First-principles data

Compound; Space group; System; Theory; Remark; Result
monoclinic HfO2; P2_1/c; nitrogen at an interstitial site (N_i), charge +1, C1 symmetry, local vibrational mode: the only one; r2SCAN meta-GGA; its lab check passed, but had no case like this; "isotope shift of the harmonic wavenumber (¹⁵N in place of ¹⁴N at the defect's N) -14.5 cm-1; isotope shift of the harmonic wavenumber (¹⁸O in place of ¹⁶O at an O 1.46 Å from the defect's N) -15.1 cm-1"
amorphous In-Ga-Zn oxide (In:Ga:Zn = 2:1:2); -; "O atom (bonded to 2 In and 1 Zn; to 2 In and 2 Zn without the defect; 3.78 Å from the defect) at interstitial H (charge +1; as a hydroxyl; nearest metals Zn at 2.5 Å, Zn at 2.5 Å, Zn at 2.5 Å, In at 2.6 Å and In at 2.7 Å)"; HSE06 on r2SCAN geometries; "such values missed their lab check; a learned potential made the glass; the structure isn't a minimum in HSE06"; quadrupole coupling C_Q of ¹⁷O 2.29 MHz
the gas-phase ion-pair formation e⁻ + Mo(MeCp)(CO)2 → Mo(CO)2⁺ + MeCp⁻ + e⁻; -; -; r2SCAN-D4//ωB97X-D3(BJ); not checked against measurements; thermochemical threshold energy at 0 K 9.98 eV
V_O in a-InGaZnO4 (cooling rate 3 K/ps); -; Fermi level at the conduction band minimum, against ½O2; r2SCAN meta-GGA; "a learned potential made the glass; not checked against measurements"; standard deviation over samples of the lowest formation energy plus long-range migration barrier (charge +2) 0.18 eV
the reaction Al(CH3)2ClF* + RuF4* → Ru(CH3)F4* + Al(CH3)ClF* on Al-terminated RuAl(100); -; -; harmonic transition-state theory on optB88-vdW//rev-vdW-DF2; "the same calculation in rev-vdW-DF2 missed its lab check on barriers; the barrier may be too low, as DFT didn't follow the whole path"; "log10 of the forward rate constant in s⁻¹ (200 °C, per site at unit coverages) 0.5; log10 of the forward rate constant in s⁻¹ (300 °C, per site at unit coverages) 2.3; log10 of the forward rate constant in s⁻¹ (400 °C, per site at unit coverages) 3.6; log10 of the backward rate constant in s⁻¹ (300 °C, per site at unit coverages) 5.6"
reaction NbBr5(g) + 7 SiH4(g) → NbSi2(s) + 5 SiH3Br(g) + 13/2 H2(g); -; -; ωB97M-V with measured sublimation enthalpies and rev-vdW-DF2's formation energy of the solid; this method missed its lab check; reaction enthalpy at 298 K -3.49 eV
the gas-phase dissociative ionization e⁻ + ZrBr4 → ZrBr3⁺ + Br + 2 e⁻; -; -; B2GP-PLYP-D3(BJ)//ωB97X-D3(BJ); not checked against measurements; thermochemical threshold energy at 0 K 11.92 eV
P21/c ZrO2 with 6.25% of the cations replaced by Y, charge-balanced by O vacancies at 1.56% site concentration; -; clamped to the polar phase's (001) plane at 0% biaxial strain, in its own lowest orientation, one quasi-random Zr30Y2O63 cell; r2SCAN meta-GGA; not checked against measurements; "mean static permittivity (at fixed strain) 19.7; static permittivity normal to the film (at fixed strain, with its long axis along the film's normal and its twofold axis in the film's plane) 16.9; mean optical permittivity 4.78; lowest principal static permittivity (at fixed strain) 16.6; middle principal static permittivity (at fixed strain) 21.0; highest principal static permittivity (at fixed strain) 21.6"
AlCl3 adsorbed on Si(100)-(2×1), with one F on each dimer atom; -; coverage 0.85 per nm², reacted: split into AlFCl2 (with F from the surface, on F) and Cl (on Si), 1 Al-Cl bond opened; RPBE-D3//r2SCAN+rVV10; "not checked against measurements; counts from the monomer, though the vapour can be largely dimers; other products may be lower"; reactive adsorption energy from the gas (negative if exothermic) -0.80 eV
an adlayer of Me-amd on Al/Co-terminated CoAl(110); -; 1.6 nm² cell, Me-amd: N,N'-dimethylacetamidinate; rev-vdW-DF2; the program warned about an electronic state; "work function (1.3 per nm²) 3.69 eV; mean Bader charge per adsorbate (1.3 per nm²) -0.50 e"
bare buckled-dimer Si(100)-p(2×2) vs a-Al2O3 (7.2 OH/nm²); -; initial uptake of methylsilane with no inhibitor, precursor at 10 Pa; transition-state theory on optB88-vdW//r2SCAN+rVV10 (no better than guessing on published processes); "r2SCAN+rVV10 missed its lab check on sticking probabilities; first steps on ideal surfaces, not a film's selectivity; one patch of a glass that a learned potential made; the limits are for a further step that takes 1 s or no time; the slab has a lower form; this approach missed its lab check on selectivity; uptake on Al2O3 may be too high; uptake on bare Si may be too low"; "lower limit of log10 of the uptake rate on bare Si over that on Al2O3 (600 °C) 3.0; upper limit of log10 of the uptake rate on bare Si over that on Al2O3 (600 °C) 4.2"
gaseous TaF(NH2); -; name: amidofluorotantalum; B2GP-PLYP-D3(BJ)//ωB97X-D3(BJ); "a ground state's spin is unsure; spin-contaminated"; electronic energy of the quartet relative to the doublet 0.06 eV
a-In2O3; -; "O atom (neighbours In at 2.15 Å (which has 5 O), In at 2.16 Å (4 O), In at 2.23 Å (5 O), In at 2.30 Å (7 O); 2.69 Å from the defect) at an O vacancy holding two H (charge 0; as two H on metals; the missing O was bonded to 4 In; nearest metals In at 2.1 Å, In at 2.4 Å, In at 2.7 Å, In at 2.8 Å and In at 3.5 Å)"; r2SCAN meta-GGA; "not checked against measurements; a learned potential made the glass; includes a lasting rearrangement of the glass; with the core hole its sign may differ"; "initial-state O 1s binding-energy shift (relative to its element's mean in the defect-free film) 0.33 eV; initial-state O 1s binding-energy shift (relative to the same atom without the defect) 0.26 eV"
La_Hf at the 180° domain wall on (010) in polar orthorhombic HfO2 (space group Pca2_1); -; with the tetragonal pattern kept and the polar layers in register, charge -1, defect at (0, 0, 0) of the non-polar parent's cell, one defect per 106 Å² of wall, wall moving with oxygen staying in its cation tetrahedron; r2SCAN+rVV10; "not checked against measurements; uncorrected for its images' field, which can attract the wall"; "barrier for the wall to step through the defect (easier direction) 0.178 eV; barrier for the wall to step through the defect (harder direction) 0.651 eV; highest overall climb for the wall to pass the defect (easier direction) 0.775 eV; highest overall climb for the wall to pass the defect (harder direction) 0.972 eV"
Ru; P63/mmc; in compression along [2-1-10], other stresses relaxed; DFT (PBEsol); past the first instability in r2SCAN; "true compressive stress (at 14% compressive strain) 120.0 GPa; true compressive stress (at 15% compressive strain) 126.6 GPa; true compressive stress (at 16% compressive strain) 127.7 GPa; true compressive stress (at 16.5% compressive strain) 127.0 GPa; true compressive stress (at 17% compressive strain) 120.8 GPa; true compressive stress (at 18% compressive strain) 120.5 GPa"
a free-standing (100) film of 6 cation layers cut from tetragonal (P42/nmc) ZrO2; -; indexed on a 3.6 × 3.6 × 5.2 Å cell, bare; r2SCAN+rVV10; "not checked against measurements; the film left that phase as it relaxed, and what it became depends on the search"; "mean bond length in cation layer 1 (counted from the surface, mean of both faces) 2.114 Å; mean bond length in cation layer 2 (counted from the surface, mean of both faces) 2.140 Å; mean bond length in cation layer 3 (counted from the surface, mean of both faces) 2.126 Å"
aqueous conversion of [Hg(C2H3N3)(H2O)5]²⁺ (octahedral, singlet, ligand bound by 1 ring N, protonated at ring N) to [Hg(C2H3N3)(H2O)4]²⁺ (trigonal bipyramidal, singlet, ligand bound by 1 ring N, protonated at ring N); -; "balanced by liquid water; ligand, in any protonation state: 1,2,4-triazole"; r2SCAN-D4/SMD//B3LYP-D4 with no outer waters; not checked against measurements; standard Gibbs energy change at 25 °C 1.8 kJ/mol
amorphous In-Ga-Zn oxide (In:Ga:Zn = 3:2:1); -; "O atom (bonded to 2 In, 1 Ga and 1 Zn; 3.03 Å from the defect) at interstitial H (charge -1; as H on metal; nearest metals In at 1.9 Å, In at 2.0 Å, Ga at 2.8 Å, Ga at 3.0 Å and In at 3.5 Å)"; HSE06 on r2SCAN geometries; "such values missed their lab check; a learned potential made the glass; the structure isn't a minimum in HSE06; usually not the lowest form at this charge"; quadrupole coupling C_Q of ¹⁷O -4.16 MHz
reaction N2H4* + O* → NH2NH* + OH* on the Mo(321) surface; -; -; RPBE//rev-vdW-DF2; the barrier may be too low, as DFT didn't follow the whole path; activation barrier from the separately adsorbed reactants 0.52 eV
Cu/Cu(111), single adatom at a B-type step with alternating Cu and Ge edge atoms; -; -; DFT (PBEsol); the added element's arrangement is assumed; energy at the step's foot relative to the terrace -0.587 eV
intact Ge–Ge bond close to the GeO2/Ge(001) interface; -; 1.1 Å into the Ge from interface 1, total charge +1, reaction: Ge-H-Ge → Ge-Ge + H on a nearby anion; HSE06 hybrid DFT; "one path at one site in one model; more than one step, with one saddle converged; not checked against measurements"; forward barrier 1.07 eV
a-Ga-Zn-O (cation ratio Ga:Zn = 1:1); -; "O atom (bonded to 2 Ga and 1 Zn; 3.67 Å from the defect) at an O vacancy holding two H (charge +2; as one H on metal and a hydroxyl; the missing O was bonded to 2 Ga and 2 Zn; nearest metals Ga at 1.8 Å, Zn at 2.6 Å, Zn at 2.9 Å, Ga at 3.0 Å and Zn at 3.1 Å)"; HSE06 on r2SCAN geometries; "such values missed their lab check; a learned potential made the glass"; quadrupole coupling C_Q of ¹⁷O 5.57 MHz
corundum (Al2O3); -; iron replacing aluminum (FeAl), charge -1, spin 2, about C1 symmetry, nucleus: Al with 6 O at 1.86 to 1.98 Å, 3.43 Å from the atom with the most spin; HSE06 hybrid DFT; the isotropic part lacks core polarization; "principal ²⁷Al hyperfine value (smallest in size) 1.23 MHz; principal ²⁷Al hyperfine value (middle in size) 1.35 MHz; principal ²⁷Al hyperfine value (largest in size) 3.09 MHz"
nitrogen vacancy located in the (10-10) 180° domain wall of wurtzite-structure AlN; -; the zigzag inversion boundary IDB*, charge +1, one defect per 93 Å² of wall; r2SCAN+rVV10; "not checked against measurements; uncorrected for its images' field, which can attract the wall"; "binding energy to the wall (positive if they attract) 0.226 eV; size of its energy difference between the two domains 0.000 eV"
Ta; Im-3m; in tension along [221], other stresses relaxed; r2SCAN meta-GGA; -; "volume change (at 15% tensile strain) 4.6 %; volume change (at 17.5% tensile strain) 5.7 %; volume change (at 20% tensile strain) 6.8 %"
a-In-Zn-O (cation ratio In:Zn = 1:3); -; O atom (bonded to 2 In and 2 Zn at 2.04 to 2.21 Å), defect-free, quenched sample 2; r2SCAN with semicore states; "such values missed their lab check; a learned potential made the glass; the sign means little, as η is near 1"; quadrupole coupling C_Q of ¹⁷O -2.78 MHz
fcc HRh; -; -; r2SCAN+rVV10//rev-vdW-DF2; not checked against measurements; energy of formation 0.04 eV per atom
zinc-blende AlAs; -; iron replacing aluminum (FeAl); HSE06 hybrid DFT; -; "distance from the Fe atom to its nearest neighbour, As (charge 0) 2.45 Å; displacement of the Fe atom from the lattice site (charge 0) 0.02 Å; distance from the Fe atom to its nearest neighbour, As (charge -1) 2.46 Å; displacement of the Fe atom from the lattice site (charge -1) 0.03 Å"
NO adlayer on the Al-terminated θ-CuAl2(001) surface; -; 1.46 nm² cell; RPBE//rev-vdW-DF2; "not checked against measurements; the surface itself rearranges; lies above a mixture of thinner and denser layers in rev-vdW-DF2"; mean adsorption energy per adsorbate (negative if bound) (4.1 per nm²) -2.89 eV
the reaction star-C4* → CCC* + C* on Ir(111); -; star-C4: three bare carbon atoms around a fourth; rev-vdW-DF2; -; "C-C distance in the transition state (breaking bond) 2.31 Å; magnitude of the transition state's imaginary frequency (rigid slab) 215 cm-1; net Bader charge on the adsorbate in the transition state -1.14 e; zero-point correction to the forward barrier -0.07 eV"
bare TiN(100) surface; -; "reaction MoCp2H2 → MoH2(C5H5)* + C5H5* (MoCp2H2 = bis(cyclopentadienyl)dihydridomolybdenum) at a full inhibitor layer of aniline (bound by aniline → C6H6N* + ½ H2; 4.5 per nm²), 1.78 nm² cell, gas at 10 Pa"; transition-state theory on rev-vdW-DF2//r2SCAN+rVV10; "not checked against measurements; from a constrained structure, not a true saddle; its electronic state is in doubt; the inhibitors move aside, over an unknown barrier; with estimated vibrations"; "Arrhenius activation energy of the reaction from the adsorbed state (250 °C) 4.59 eV; log10 of the rate constant of the reaction from the adsorbed state in s⁻¹ (250 °C) -31.9"
otherwise clean Si(001)-(2×1) with one subsurface C atom directly below the reaction site; -; "reaction SiH2Cl* → SiHCl* + H* (decomposition of an adsorbed fragment; the group's H moves to a surface Si atom that is three or more bonds from its site, and its Si atom bonds to a surface Si atom that is two bonds from its site) at the two atoms of one dimer (Si-SiH2Cl and Si-Cl), 2.36 nm² cell"; rev-vdW-DF2//r2SCAN+rVV10; "not checked against measurements; other bonds change too"; reaction energy -1.00 eV